First-principles data

compound  space group  functional  result
NaBeF3  C2/c  DFT-r2SCAN  energy of formation -3.33 eV per atom
Cs2TcBrCl5  I4mm, #107  r²SCAN+rVV10  mean Bader charge (Cs) 0.87 e; mean Bader charge (Tc) 1.67 e; mean Bader charge (Br) -0.51 e; mean Bader charge (Cl) -0.58 e
Hg3GeS2F6  C2/m, #12  DFT-r2SCAN  calculated least direct gap 3.50 eV; calculated band gap with spin-orbit coupling 3.25 eV
MnTa2Te6  C2/m  r²SCAN+rVV10  mean Bader basin volume (Mn) 12.2 Å³; mean Bader basin volume (Ta) 15.8 Å³; mean Bader basin volume (Te) 32.8 Å³
Te2I  Pnma, #62  r²SCAN+rVV10  electron mass (along b) 0.12 m_e; electron mass (along c) 0.42 m_e; electron mass (along a) 1.4 m_e
Y6Sn2TeSe3  C2/m  r²SCAN+rVV10  mean Bader basin volume (Y) 16.7 Å³; mean Bader basin volume (Sn) 40.3 Å³; mean Bader basin volume (Te) 39.4 Å³; mean Bader basin volume (Se) 33.5 Å³
NaBC4N4  Fd-3m, #227  DFT-r2SCAN  mean Bader basin volume (Na) 9.7 Å³; mean Bader basin volume (B) 2.0 Å³; mean Bader basin volume (C) 12.6 Å³; mean Bader basin volume (N) 25.2 Å³
Na3NpCl6  R-3  r²SCAN+rVV10  hole mass (along c) 13 m_e
RbLiZnBr4  P21/m, #11  r²SCAN+rVV10  electron density of states mass 0.40 m_e; effective density of conduction states at 300 K 6.3e+18 per cm³; distance to the next conduction band 1.16 eV; hole mass 1.4 m_e; hole density of states mass 3.0 m_e; effective density of valence states at 300 K 1.3e+20 per cm³
YMgAg  P-62m, #189  DFT-r2SCAN  energy of formation -0.28 eV per atom
Rb2KYCl6  P21/c  r²SCAN with spin–orbit coupling  r2SCAN gap with the coupling 5.92 eV
Ba3ZnIn3  C2/m, #12  DFT-r2SCAN  resistivity times mean free path along worst axis 98.8 ×10⁻¹⁶ Ω m²
BaBiO3  C2/m  DFT-r2SCAN  electrons per atom (filled shells, Ba 5p) 5.9; band centre from the Fermi level (filled shells, Ba 5p) -11.67 eV; electrons per atom (filled shells, Bi 6s) 1.3; band centre from the Fermi level (filled shells, Bi 6s) -8.99 eV; electrons per atom (filled shells, Bi 6p) 1.3; band centre from the Fermi level (filled shells, Bi 6p) -4.44 eV
RbNaVTe3  Cmcm, #63  r²SCAN+rVV10  volume 36.4 Å³ per atom
CeAgVO5  C2/c  DFT-r2SCAN  electrons per atom (filled shells, V 3d) 2.9; band centre from the valence band top (filled shells, V 3d) -3.78 eV; electrons per atom (filled shells, O 2p) 4.7; band centre from the valence band top (filled shells, O 2p) -2.66 eV
WMoNiP3  C2/m, #12  DFT-r2SCAN  shear modulus 109 GPa; Young's modulus 278 GPa; Poisson ratio 0.28; density 8.52 g/cm³; hydrostatic bulk modulus 205 GPa; universal anisotropy index 0.59